DFT results

Compound  Space group  System  Functional  Remark  γ_surf [J/m^2]
W2LiP3(0001) slab  P63/mmc, #194  -  GGA-PBE  -  0.66
Rh3Ce(110) slab  Pm-3m, #221  -  GGA-PBE  -  1.75
WB2P4  P63mc  (0001) surface, another cut  r²SCAN  -  1.68
Mg3Au  P63/mmc  (11-20) surface  r²SCAN  -  0.95
Al3RuNi2Sm3(10-11) slab  P-62m, #189  no spin  r²SCAN  -  1.41
B2 CuPd(210) slab  Pm-3m, #221  -  GGA-PBE  -  1.61
antiperovskite CdNi3N(111) slab  -  no spin  GGA-PBE  -  1.38
RaSeS(110) slab  P4/mmm, #123  -  r2SCAN+rVV10  -  0.40
Ir2BaGe2(001) slab  I4/mmm, #139  another cut  r²SCAN  -  0.96
Ni9S10  P-3m1  (0001) surface, no spin  GGA-PBE  -  0.01
GaPt5(11-20) slab  P63/mcm, #193  -  r²SCAN  -  1.45
Th2CN(100) slab  I41/amd, #141  -  GGA-PBE  -  0.94
YbGeTe2(111) slab  Fd-3m, #227  -  r2SCAN+rVV10  perhaps lowered by a distortion  0.84
Pa3SnB  Pm-3m  (111) surface  r2SCAN+rVV10  -  1.74
HgTiN2  P63/mmc  (20-21) surface  r²SCAN  -  0.95
full-Heusler SnPd2Lu(110) slab  -  -  r²SCAN  -  1.16